First-principles data

Sc6CO3N2 [#12] / DFT-r2SCAN / theoretical E_gap: 0.00 eV
Sr6Au2In [#71] / DFT-r2SCAN / nearest-neighbour Au–Au distance: 2.95 Å / distance between the nearest strontium and gold atoms: 3.15 Å / distance between the nearest strontium and indium atoms: 3.51 Å
SrCaMg [Pnma] / DFT-r2SCAN / average Bader volume of Sr: 29.4 Å^3 / average Bader volume of Ca: 29.6 Å^3 / average Bader volume of Mg: 59.1 Å^3
La3Rh2AgIn3 [#189] / DFT-r2SCAN / distance between the nearest silver and indium atoms: 2.87 Å / distance between the nearest rhodium and indium atoms: 2.92 Å / distance between the nearest lanthanum and rhodium atoms: 3.12 Å